compound; system; functional; remark; result
the reaction CH2NH* → CHNH* + H* on Al/Ni-terminated NiAl(110); -; r²SCAN+rVV10//rev-vdW-DF2; the same calculation in rev-vdW-DF2 missed its lab check; "intrinsic activation energy of the surface step, from the adsorbed reactant 0.33 eV; ETS − E(gas-phase reactant) -1.05 eV"
reaction Ru(EtCp)2* → Ru(EtCp)* + (EtCp)* on Ru/Si-terminated CsCl-type RuSi(110); -; rev-vdW-DF2; "this method missed its lab check; the saddle is mainly another motion than the bond's breaking"; "intrinsic activation energy of the surface step, from the adsorbed reactant 2.07 eV; ETS − E(gas-phase reactant) 1.16 eV"
loss of the cyclo-CH2CHCHCHCHCH ligand from Ru(cyclo-CH2CHCHCHCHCH)(CO)3* to the Ru(0001) surface, leaving Ru(CO)3*; -; RPBE//rev-vdW-DF2; the saddle is mainly another motion than the bond's breaking; intrinsic activation energy of the surface step, from the adsorbed reactant 0.01 eV
reaction cyclo[C(CH2CH3)CH2CH2CHCH]* → EtCpH* + H* on Co/Si-terminated CoSi2(110); EtCpH: 1-ethylcyclopentadiene; r²SCAN+rVV10//rev-vdW-DF2; the same calculation in rev-vdW-DF2 missed its lab check; intrinsic activation energy of the surface step, from the adsorbed reactant 0.51 eV
*CH3 → *CH2 + *H on t-MoSi2(112) (tetragonal phase, Si-terminated); -; RPBE//rev-vdW-DF2; the surface itself rearranges; intrinsic activation energy of the surface step, from the adsorbed reactant 1.73 eV
Mo(CH3)I3* → MoI3* + CH3* on Mo(110); -; r²SCAN+rVV10//rev-vdW-DF2; "the same calculation in rev-vdW-DF2 missed its lab check; DFT didn't follow the whole path; the saddle is mainly another motion than the bond's breaking; further bonds break past the saddle"; intrinsic activation energy of the surface step, from the adsorbed reactant 0.60 eV
reaction TiCp(NH)Cl3* → TiCp(NH)Cl2* + Cl* on N/Ti-terminated TiN(100); -; r²SCAN+rVV10//rev-vdW-DF2; the same calculation in rev-vdW-DF2 missed its lab check; intrinsic activation energy of the surface step, from the adsorbed reactant 0.55 eV
*NH3 → *NH2 + *H on Rh(111) predosed with nitrogen to 6.0 atoms nm⁻²; surface cell area 1.01 nm²; r²SCAN+rVV10//rev-vdW-DF2; "the same calculation in rev-vdW-DF2 missed its lab check on clean surfaces' barriers; the layer has a lower arrangement that the search missed; the slab's lower magnetic state isn't used"; "intrinsic activation energy of the surface step, from the adsorbed reactant 1.89 eV; ETS − E(gas-phase reactant) 0.34 eV; change in apparent activation energy relative to the clean surface, both measured from the gas phase 0.23 eV"
CH3N* decomposition to CH2N* + H* over Mo/N-terminated β-Mo2N(001); -; optB88-vdW//rev-vdW-DF2; the same calculation in rev-vdW-DF2 missed its lab check; intrinsic activation energy of the surface step, from the adsorbed reactant 0.53 eV
the reaction CpH* → (Cp)* + H* on Al-terminated RuAl(100); -; r²SCAN+rVV10//rev-vdW-DF2; the same calculation in rev-vdW-DF2 missed its lab check; "intrinsic activation energy of the surface step, from the adsorbed reactant 0.90 eV; ETS − E(gas-phase reactant) -0.53 eV"
reaction cyclo[CH(SiH)CHCHCHCH]* → cyclo[CH(Si)CHCHCHCH]* + H* on Si-terminated NiSi2(111); -; r²SCAN+rVV10//rev-vdW-DF2; the same calculation in rev-vdW-DF2 missed its lab check; intrinsic activation energy of the surface step, from the adsorbed reactant 0.85 eV
reaction Ir(C2H4)* → Ir* + C2H4* on Ir(111) precovered with 3.9 CO per nm²; surface cell area 1.03 nm²; optB88-vdW//rev-vdW-DF2; "the same calculation in rev-vdW-DF2 missed its lab check on clean surfaces' barriers; DFT didn't follow the whole path"; "intrinsic activation energy of the surface step, from the adsorbed reactant 1.36 eV; Ea of the reverse step, with the products adsorbed apart as the reference 0.28 eV"
the reaction AlCpI2* → AlI2* + (Cp)* on Al-terminated θ-CuAl2(001); -; rev-vdW-DF2; "this method missed its lab check; an adsorbate has partly split"; intrinsic activation energy of the surface step, from the adsorbed reactant 0.47 eV
loss of the last ligand from Al(N(CH3)3)* to form Al* and N(CH3)3* on Ni(111); -; RPBE//rev-vdW-DF2; -; intrinsic activation energy of the surface step, from the adsorbed reactant 1.01 eV
dissociation of adsorbed CH3CH2CH into adsorbed CH3CH2C and H on the Ni/Si-terminated NiSi(111) surface; -; optB88-vdW//rev-vdW-DF2; the same calculation in rev-vdW-DF2 missed its lab check; intrinsic activation energy of the surface step, from the adsorbed reactant 1.17 eV
reaction cyclo[CH2CH2CH2CHCHCH]* → chd* + H* on Si-terminated Mo3Si(110); chd: 1,3-cyclohexadiene; rev-vdW-DF2; this method missed its lab check; intrinsic activation energy of the surface step, from the adsorbed reactant 1.07 eV
the reaction Al(CH3)ClI* → AlClI* + CH3* on Al/Sc-terminated Al3Sc(111); -; optB88-vdW//rev-vdW-DF2; the same calculation in rev-vdW-DF2 missed its lab check; "intrinsic activation energy of the surface step, from the adsorbed reactant 1.04 eV; ETS − E(gas-phase reactant) -1.07 eV"
reaction SiFCH3* → CH3* + SiF* on Si-terminated MnP-type RhSi(011) (axes b < a < c); -; RPBE//rev-vdW-DF2; -; intrinsic activation energy of the surface step, from the adsorbed reactant 0.90 eV
reaction SiH3Cl* → SiH2Cl* + H* on Si-terminated ZrSi2(021) (axes c < a < b); -; rev-vdW-DF2; "this method missed its lab check; DFT didn't follow the whole path"; "intrinsic activation energy of the surface step, from the adsorbed reactant 0.25 eV; ETS − E(gas-phase reactant) -0.25 eV"
the reaction CH3CO* → CH3* + CO* on W(110); -; r²SCAN+rVV10//rev-vdW-DF2; the same calculation in rev-vdW-DF2 missed its lab check; intrinsic activation energy of the surface step, from the adsorbed reactant 1.53 eV
the reaction CHCCHCHCHC* → CCHCHCHC* + CH* on Cu(111); -; RPBE//rev-vdW-DF2; -; intrinsic activation energy of the surface step, from the adsorbed reactant 1.86 eV